gaseous Ta(O)Me3, name: trimethyloxotantalum by CCSD(T)//ωB97X-D3(BJ) (remark: not checked against measurements) -> VIE 10.25 eV, adiabatic ionization energy 9.53 eV, EA (adiabatic) 0.25 eV, anion vertical electron detachment energy (VEDE) 0.81 eV
gaseous GaMe(nBu), name: butyl(methyl)gallium by ωB97M-V//ωB97X-D3(BJ) (remark: not checked against measurements) -> VIE 6.66 eV, adiabatic ionization energy 5.53 eV, VEA 0.50 eV, EA (adiabatic) 1.06 eV, anion vertical electron detachment energy (VEDE) 1.33 eV
gaseous SnF4(NMe3), name: tetrafluoro(trimethylamine)tin by r2SCAN-D4//ωB97X-D3(BJ) (remark: not checked against measurements) -> VIE 10.89 eV, IE_ad (cation made up of loosely associated fragments) 8.74 eV, VEA 0.19 eV, EA (adiabatic) 1.48 eV, anion vertical electron detachment energy (VEDE) 2.79 eV
gaseous NbS, name: niobium monosulfide by PBE0-D3(BJ)//ωB97X-D3(BJ) (remark: not checked against measurements) -> VIE 7.38 eV, adiabatic ionization energy 7.37 eV, VEA 1.02 eV
gaseous RuMe(CO), name: carbonyl(methyl)ruthenium by ωB97M-V//ωB97X-D3(BJ) (remark: not checked against measurements) -> VIE 7.59 eV, adiabatic ionization energy 7.40 eV
gaseous Si(SiMe3)F3, name: trifluoro(trimethylsilyl)silane by r2SCAN-D4//ωB97X-D3(BJ) (remark: this method's mean absolute error is over its lab check's limit) -> VIE 10.06 eV
gaseous AsH(NHMe)2, name: bis(methylamino)arsine by PBE0-D3(BJ)//ωB97X-D3(BJ) (remark: not checked against measurements) -> VIE 8.27 eV, adiabatic ionization energy 7.70 eV
gaseous SiCl2(NH3), name: amminedichlorosilicon by CCSD(T)//ωB97X-D3(BJ) (remark: not checked against measurements) -> VIE 8.62 eV, adiabatic ionization energy 7.79 eV, adiabatic EA (anion relaxes to weakly associated fragments) 0.57 eV, negative-ion vertical detachment energy (ion made up of loosely held fragments) 1.68 eV